{"formula": "YReOs2Si2", "sg": "Cmmm", "case": "at 1.5 GPa", "xc": "r²SCAN+rVV10", "D(E) averaged from about 0.2 eV below to about 0.2 eV above E_F [states/eV per atom]": 0.652}
{"formula": "Nb2CN", "sg": "P4/mmm", "case": "-1% biaxial strain in the (001) plane", "xc": "optB88-vdW", "D(E) averaged from about 0.2 eV below to about 0.2 eV above E_F [states/eV per atom]": 0.434, "average Fermi velocity [10⁵ m/s]": 7.725}
{"formula": "germanium (Ge)", "sg": "Ia-3", "case": "at 2.5 GPa", "xc": "DFT-PBEsol", "D(E) averaged from about 0.2 eV below to about 0.2 eV above E_F [states/eV per atom]": 0.205}
{"formula": "NiCuO4", "sg": "Amm2", "xc": "DFT (LDA)", "D(E) averaged from about 0.2 eV below to about 0.2 eV above E_F [states/eV per atom]": 0.529}